[PBEsol] ordered Mg0.25Cd0.5Hg0.25Te (No. 121): calculated energy band gap = 0.71 eV
[r2SCAN0] CsNO3 (No. 59): calculated energy band gap = 6.34 eV
[LDA] ordered NaIn0.5Al0.5S2 (No. 82): calculated energy band gap = 2.53 eV
[MGGAC] AsGa3P2 (No. 44): calculated energy band gap = 2.14 eV
[GW (G0W0@r2SCAN)] F6LiNaSn (No. 149): calculated energy band gap = 9.97 eV
[PBEsol+D3(BJ)] Cs2Cd2F4BrCl (I4mm), on the lattice of Rb2Cd2F4BrCl: calculated energy band gap = 2.91 eV
[HSEsol] AsTaY (No. 139), +0.75% (001) biaxial strain: calculated energy band gap = 0.00 eV
[DD-RSH-CAM] H2LuO2Y (No. 115), lattice fixed to that of LaYO2H2: calculated energy band gap = 5.64 eV